a-SiO2 slab with 4.1 surface OH per nm², reaction O-H* + Si(OH)(OtBu)3 → O-Si(OH)(OtBu)2* + tBuOH (Si(OH)(OtBu)3 = tris(tert-butoxy)(hydroxy)silane), in-plane cell area 1.45 nm² | HSE06-D3(BJ)//r²SCAN+rVV10 (remark: r2SCAN+rVV10 missed its lab check on barriers; one patch of a glass that a learned potential made; the slab has a lower form) | activation barrier (from the adsorbed state): 1.48 eV | transition-state energy (relative to the separated reactants): -0.15 eV